First-principles data

SiH3CH3 surface species on a CoSi2(111) slab with silicon termination
functional: optB88-vdW//rev-vdW-DF2
remark: the same calculation in rev-vdW-DF2 missed its lab check
adsorption energy E_ads (negative = bound): -0.35 eV
formation energy w.r.t. CH4(g) + SiH4(g) + H2(g): -0.10 eV